Calculated properties

DFT (r2SCAN) predicts that GaMg3 (space group P-6m2, no. 187) has a lattice parameter along the a axis of 3.165 Å, a lattice constant c of 9.630 Å, a volumetric mass density of 2.836 g/cc, a ⟨dNN⟩ of 2.963 Å and a separation of the closest pair of atoms of 2.903 Å. r²SCAN+rVV10 predicts that neutral interstitial Co (Co(i)) in As2CoZr6 (space group P31m, no. 157) (27-atom supercell, elemental reference states) has an E_form of 1.6 eV. DFT-PBEsol predicts that a (001) film of VW (about 9 Å thick ({110} on the underlying cubic axes), with Cr for the outermost V) has a work function of 4.8 eV. r²SCAN+D4 gives a sheet of Al2S2Se (space group C2/m, no. 12) (number of layers: 1) (remark: doubtful) an EA of 3.1 eV. r²SCAN+rVV10 predicts that neutral B in an interstitial position (B(i)) in CsCl-type CaPd (space group Pm-3m, no. 221) (supercell of 32 atoms) has a density of states within about 0.4 eV of the Fermi energy of 0.380 states/eV per atom. hybrid DFT (HSE06) predicts that a (110) film of TiRu2Si (about 15 Å thick, with Pb for the outermost Si) has a density of states within about 0.2 eV of the Fermi energy of 0.248 states/eV per atom. DFT-PBEsol gives Ge2HfNi4Si2Zr2 (space group Immm, no. 71) an incompressibility of 178 GPa. DFT (r2SCAN) predicts that the (100) surface of MgNiP (space group P4/nmm) (9.4 Å film) has a ⟨dNN⟩ of 2.362 Å, a film thickness (nucleus to nucleus) of 7.712 Å and a separation of the closest pair of atoms of 2.201 Å. HSEsol predicts that As2RhSi3 (space group P1, no. 1) (remark: doubtful) has a computed width of the largest electronic gap close to EF of 0.977 eV and a computed E_LUMO − E_HOMO of 0.977 eV. DFT (r2SCAN) predicts that a Zr-on-La substitution (ZrLa) in Co2La6Rh (space group P-31m, no. 162) (1-in-18 replacement) has a lattice parameter along the a axis of 7.073 Å, a lattice constant c of 6.606 Å, a doped-site bond distance d_avg, averaged over the 3 nearest neighbours of 2.564 Å and a relative change in volume per atom of -2.317 %. HSE06+D3(BJ) gives a sheet of Hf2S8SnV (space group P2/m, no. 10) (2-layer) an ionization potential (IP) of 6.9 eV. hybrid DFT (HSE06) gives a Pb-on-Cu substitution (PbCu) in AgCuGaInSe4 (space group I-4, no. 82) (1-in-4 replacement) (remark: doubtful: it includes the strain energy of another functional's geometry) a substitution energy E_sub of 1.8 eV. PET-OMat-S (machine-learned potential) predicts that TiTaNiAu (space group P4mm) has an isotropic shear modulus μ (Hill approximation) of 69.81 GPa, an E_Hill of 184.1 GPa, an elastic modulus C11 of 227.5 GPa, an elastic modulus C12 of 162.7 GPa, an elastic modulus C13 of 125.5 GPa and an elastic modulus C33 of 241.7 GPa. DFT-PBEsol gives Mg4SnSe5 (space group Imm2) an electron effective mass m* of 0.69 m₀. hybrid DFT (HSE06) gives Li3ScB2O6 (space group P21/c) a lattice parameter along the a axis of 4.758 Å, a b-axis length of 5.940 Å and a lattice constant c of 9.377 Å. hybrid DFT (HSE06) predicts that a neutral vacant Co site (VCo) in Co4IrNb (space group F-43m, no. 216) (24-atom supercell, elemental reference states) (remark: doubtful: it includes the strain energy of another functional's geometry) has an E_form of 0.2 eV. DFT (r2SCAN) predicts that Cr substituting for Nb in NbS (space group P3m1) (1 in 18) has a substitution energy E_sub of 0.7 eV. HISS predicts that a Ge-on-O substitution (Ge(O)) (site 4 of 5) in InO4V-I (1-in-16 replacement) (remark: doubtful: differences from other cells or methods may come from unequal k-meshes, smearings or other settings) has a maximum local spin moment of 0.792 μ_B. DFT (r2SCAN) gives CrHfN3Ti (space group P3m1, no. 156) (remark: not the ground state) a net spin moment of 0.3 μB per atom. DFT-PBEsol predicts that CsF5Rb4 (space group C2/m, no. 12) (remark: without LO-TO splitting) has a highest Γ-point phonon frequency of 225 cm-1. DFT-PBEsol predicts that a Mo-on-vanadium substitution (Mo(V)) (8-fold site) in Ru5V3 (space group Pbam, no. 55) (1-in-12 replacement) has a substitution energy E_sub of 1.2 eV. HSEsol gives a sheet of PtS6SnTi (space group R3, no. 146) (2-layer) (remark: doubtful: the cells may differ in a second way, such as a distortion that only some of them made, so their differences needn't come from the stated change) a computed band gap of 1.7 eV. DFT (r2SCAN) gives Co3Al2Si (space group P4/mmm) a lattice parameter along the a axis of 2.791 Å and a lattice constant c of 8.492 Å. r²SCAN+rVV10 gives neutral interstitial Cr (Cr(i)) in AlCrSe3 (space group Cmc21, no. 36) (30-atom supercell, elemental reference states) an E_form of 0.6 eV.